Calculated properties

compound & symmetry & functional & remark & top zone-centre optical mode [cm⁻¹] \\
\hline
Ge3SeTe2 & P3m1 & DFT-PBEsol & without LO-TO splitting & 184 \\
AuCu$_2$Sn$_3$ & R-3 & PET-OMat-S (machine-learned potential) & without LO-TO splitting & 208 \\
ScNb$_2$Si$_2$ & P4/mbm & DFT-PBEsol & without LO-TO splitting & 459 \\
SrCaZnP$_2$ & Cmc2$_1$ & MACE-MPA-0+D3(BJ) (machine-learned potential) & without LO-TO splitting & 294 \\
CoNi$_2$ & Immm & MEAM (force field) & without LO-TO splitting & 319 \\
Ge$_3$As$_2$P & C2/m & MACE-MPA-0+D3(BJ) (machine-learned potential) & without LO-TO splitting & 323 \\
La3RuTe & C2/m & DFT-PBEsol & without LO-TO splitting & 155 \\
LaIrZn & P-6m2 & DFT-PBEsol & without LO-TO splitting & 221 \\
Pb$_2$TaRuO$_6$ & R-3 & DFT-PBEsol & without LO-TO splitting & 787 \\
Co$_2$PtNi$_2$ & R-3m & EAM (force field) & without LO-TO splitting & 301 \\
Ti$_5$Co$_6$Zn & Immm & PET-OMat-S (machine-learned potential) & without LO-TO splitting & 313 \\
Pt$_2$Ag$_3$ & R-3m & PET-MAD-S 1.6 (machine-learned potential) & without LO-TO splitting & 164 \\
Zr$_2$TiSe$_6$ & P-31m & rVV10 & without LO-TO splitting & 247 \\
TiMo8 & I4/mmm & PET-OMat-S (machine-learned potential) & without LO-TO splitting & 269 \\
LaAuSTe & R-3m & rVV10 & without LO-TO splitting & 240 \\
YIr$_2$O$_6$ & P-31m & MACE-MPA-0 (machine-learned potential) & not the ground state; without LO-TO splitting & 608 \\
BaMgAuZn & R3m & PET-OMat-S (machine-learned potential) & without LO-TO splitting & 257 \\
TaMo8 & I4/mmm & PET-MAD-S 1.6 (machine-learned potential) & without LO-TO splitting & 231 \\
Fe$_2$Ni$_5$ & R-3m & EAM (force field) & without LO-TO splitting & 306 \\
MgCdHg$_3$Te$_5$ & Imm2 & DFT-PBEsol & without LO-TO splitting & 260 \\
SrPdNiZn & R3m & MACE-MPA-0 (machine-learned potential) & without LO-TO splitting & 199 \\
IrGe$_2$ & Fm-3m & DFT-PBEsol & without LO-TO splitting & 182 \\
Sc$_2$FeAg & P4/mmm & DFT (LDA) & without LO-TO splitting & 297 \\
LaScNi$_2$Ga$_2$ & P-3m1 & PET-OMat-S (machine-learned potential) & without LO-TO splitting & 234 \\